| Compound | Symmetry | Theory | Formation energy from the elements [eV atom⁻¹] |
|---|---|---|---|
| Ca3Ga3Si2SbO14 | P321 | MACE-MPA-0+D3(BJ) (machine-learned potential) | -2.70 |